DFT results

the reaction CHCHCHC* → CCHCHC* + H* on Ir(100) by harmonic transition-state theory on RPBE//rev-vdW-DF2 -> log10 of the forward rate constant in s⁻¹ at 200 °C 8.1, log10 of the forward rate constant in s⁻¹ at 300 °C 9.1, log10 of the forward rate constant in s⁻¹ at 400 °C 9.7, log10 of the reverse rate coefficient in s⁻¹ per surface site at 300 °C, for unit coverages of the reacting species 6.3
reaction Rh(EtCp)(chd)* → Rh(cyclo[CH2CHCHCHCHCH])(EtCp)* + H* on Rh(111) precovered with 7.6 CO per nm², 1.57 nm² cell, chd: 1,3-cyclohexadiene by harmonic transition-state theory on RPBE//rev-vdW-DF2 (remark: may be too fast, as any rise to the separated fragments isn't counted; the reactant is unbound in this method, so this means little) -> log10 of the forward rate constant in s⁻¹ at 200 °C 13.0, log10 of the forward rate constant in s⁻¹ at 300 °C 13.1, log10 of the forward rate constant in s⁻¹ at 400 °C 13.1
reaction Ru(tmm)(CO)3* → Ru(CH2C(CH)CH2)(CO)3* + H* on Ru(10-15) precovered with 8.9 CO per nm², 1.69 nm² cell, tmm: trimethylenemethane by harmonic transition-state theory on RPBE//rev-vdW-DF2 (remark: an adsorbed state may be short-lived; may be too fast, as any rise to the separated fragments isn't counted; the reactant is unbound in this method, so this means little) -> log10 of the forward rate constant in s⁻¹ at 200 °C -0.4, log10 of the forward rate constant in s⁻¹ at 300 °C 1.9, log10 of the forward rate constant in s⁻¹ at 400 °C 3.6
decomposition of surface-bound CH₃CH(CH₃)OH to surface-bound CH₃CH(CH₃)O and H on Mo(110) with 1.8 coadsorbed CH₂CHCHCH₂ per nm², supercell area of 1.12 nm² by harmonic transition-state theory on optB88-vdW//rev-vdW-DF2 (remark: the same calculation in rev-vdW-DF2 missed its lab check on clean surfaces' barriers; the layer has a lower arrangement that the search missed; may be too fast, as any rise to the separated fragments isn't counted) -> log10 of the forward rate constant in s⁻¹ at 200 °C 11.7, log10 of the forward rate constant in s⁻¹ at 300 °C 12.0, log10 of the forward rate constant in s⁻¹ at 400 °C 12.2